Calculated properties

compound  space group  case  theory  remark  isotropic hyperfine interaction with the oxygen-17 nucleus [MHz]  anisotropic part b of the ¹⁷O hyperfine interaction (A∥ = a$_{iso}$ + 2b) [MHz]  ¹⁷O C$_Q$ [MHz]  integrated spin magnetization in the atom's Voronoi volume [electrons]
monoclinic ZrO2  P21/c  La on Zr's site next to interstitial H, charge -1, spin 1/2, about C1 symmetry, nucleus: O with 4 Zr at 2.14 to 2.26 Å, 2.19 Å from the atom with the most spin  PBEsol on HSE06 geometries  this charge is never the stable one  0.97  -5.70  -0.63  0.069